Simulation summary

## Li2ZnBr2I2 (P1), -1% [010] uniaxial strain
GLLB-SC results
hole mass (harmonic mean over directions): 1.323 m_e

## Hf2TeSeH2Br2 (Pm)
rev-vdW-DF2 results
hole mass (harmonic mean over directions): 0.685 m_e
median energy of the optical transitions: 4.686 eV

## Ba4SSe3 (R-3m)
hybrid DFT (HSE06) results
remark: doubtful: it includes the strain energy of another functional's geometry
energy of formation: -2.30 eV per atom

## Ga8Te3Se5 (P3m1), +3% biaxial strain parallel to (0001)
rev-vdW-DF2 results
volume: 28.2 Å³ per atom

## AgHg2AlSe4 (I-42m)
DFT (PBEsol) results
energy of formation: -0.38 eV per atom

## C4H6N2O4 (P-1), under 1 GPa
r²SCAN+D3(BJ)-ATM results
calculated smallest direct gap: 3.447 eV

## MgPb4SSe4 (I4/m)
hybrid DFT (HSE06) results
calculated smallest direct gap: 1.518 eV

## SiSe2 (I4/mcm)
HSE06+D3 results
lattice constant c: 5.898 Å
density: 3.136 g/cm³
mean distance to the nearest neighbour: 2.275 Å
experimental value: SiSe2 (Ibam): density 3.65 g/cm³

## FeCoPd (Pnma)
PET-OMat-S (machine-learned potential) results
bulk modulus: 129 GPa

## Mn2Ir2Co2GaSi (P-4m2)
DFT-LDA results
net moment: 1.13 μB per atom

## C5N4 (R3c), under 2 GPa
HSE06+BSE results
binding energy of the lowest direct exciton: 2.192 eV
energy of the lowest bright exciton: 5.848 eV
refractive index at 589 nm with excitons: 1.729

## TaPt2S4Te2 (C2/m), +4.5% biaxial strain in (001), no Poisson relaxation
DFT (PBEsol) results
density of states within about 0.2 eV of the Fermi level: 0.542 states/eV per atom
energy relative to the unstrained cell: 38.83 meV/atom
mean in-plane stress, positive in tension: 5.924 GPa

## Sr2PdPt5Al4 (Cmmm)
vdW-DF-cx results
energy of formation: -1.00 eV per atom

## Ga5NAs3Bi (R3m)
PET-OMat-S (machine-learned potential) results
shear modulus (Hill average): 16.22 GPa
Young's modulus (Hill average): 44.28 GPa
elastic constant C11: 68.48 GPa
elastic constant C12: 51.24 GPa
elastic constant C13: 37.16 GPa
elastic constant C33: 107.8 GPa

## LaCoSn6 (P4/mmm), under 1.5 GPa
optB86b-vdW results
density of states within about 0.2 eV of the Fermi level: 0.793 states/eV per atom

## pyrochlore bismuth pyrostannate (Fd-3m), -2% [110] uniaxial strain
PET-MAD-S 1.6+D3(BJ) (machine-learned potential) results
volume: 13.4 Å³ per atom